Calculated properties

[PBE0-D3(BJ)/SMD//B3LYP-D4] breaking of the In-O bond in a cluster model of In₂O₃, InF₂(H₂O)-OIn(OH)₂(H₂O), on reaction with HF₂⁻ in the aqueous phase, pathway with the entering group first bound to the metal, at 1 M etchant with 3 more explicit waters (remark: this method missed its lab check; the change with temperature is unreliable; the metal has fewer neighbors than in many solids, so may react far more easily than its film; the metal may hold too few waters; ωB97M-V's barriers on metals are below measured ones; forms with a further bridge, which can be much lower, were left out): log₁₀(k_TST/s⁻¹) per bond (80 °C, [etchant] = 1 M) = 5.6
[DFT-r2SCAN] In/La co-doped zinc-blende AlN (4.17% In and 4.17% La, as fractions of cation sites), 0 GPa, Al₄₄In₂La₂N₄₈ quasirandom supercell, single configuration (remark: not checked against measurements): energy relative to the wurtzite-type (B4) structure = 41.9 meV per formula unit
[TASK] H_i near the Al₂SiO₅/GaN(0001) interface, depth 5.0 Å in amorphous Al₂SiO₅ from interface 1 (Ga-polar (0001) GaN/a-Al₂SiO₅), q = +1: bonded to 1 O, q = -1: bonded to 1 Si (remark: one site in one model; shallow levels aren't counted): equilibrium charge state with EF = E_VBM of GaN = 1 e, stable charge state for the Fermi level at the GaN conduction band minimum = -1 e
[DFT-PBEsol] polar orthorhombic (Pca21) ZrO₂ with Ga on 6.25% of the cation sites and compensating vacancies on 1.56% of the O sites, Zr₃₀Ga₂O₆₃ SQS (one configuration), (001) film strained biaxially by -3%, collective polarization reversal with role reversal of polar and spacer layers (remark: the same calculation in r2SCAN+rVV10 missed its lab check; real films switch at far lower fields): forward-switching intrinsic Ec, from the steepest gradient of the energy–polarization path = 9.9 MV/cm, intrinsic coercive field from the maximum slope of the switching path, backward = 6.0 MV/cm
[PBE0-D3(BJ)/SMD//B3LYP-D4] breaking of the Hf-O bond in a cluster model of HfO₂, Hf(OH)₃-OHf(OH)₃, on reaction with OH⁻ in the aqueous phase, microsolvated by 6 additional H2O, c(etchant) = 1 mol/L, bond hydrolysis (remark: this method missed its lab check; includes the metal's uptake of water; the metal may hold too few waters; forms with a further bridge, which can be much lower, were left out): Gibbs energy change ΔG for forming the prereaction complex from the separated reactants at 25 °C = -125.5 kJ/mol, transition-state Gibbs energy with respect to the separated reactants (Hf–O scission, 25 °C) = -75.3 kJ/mol, ΔGPC relative to isolated reactants (T = 25 °C) = -107.1 kJ/mol
[r²SCAN on PBEsol geometries] W₃₀Si₄₅C₂₅ with an amorphous structure, melt-and-quench method (remark: some light atoms bonded to each other; a learned potential made the glass): DOS(EF) = 0.31 states/(eV atom)
[PBEsol ΔSCF on r²SCAN+rVV10 geometries] clean, dimerized Si₀.₅Ge₀.₅(100) with p(2x2) dimer buckling, F atom (bonded to Si of the surface; F-surface Si 1.60 Å; one of 2 alike) of reacted ClF3 (split into Cl (on Ge) and 3 × F (on Si)), surface concentration Γ = 0.82 nm⁻² (remark: not checked against measurements; one random arrangement of the alloy; other products may be lower): F 1s chemical shift referenced to gas-phase ClF₃, mean of 3 F bonded to Cl = -2.91 eV
[DFT-r2SCAN] beta-Si3N4 (space group P63/m), C on Si's site next to C on Si's site, net spin 1 μB at charge -1 and 0 μB at charge -2, in a metastable form at charge -1 (remark: one charge is never the lowest (negative U); this method missed its lab check): ε(2-/1-) − Ev = 0.91 eV, Ec − ε(2-/1-) = 4.08 eV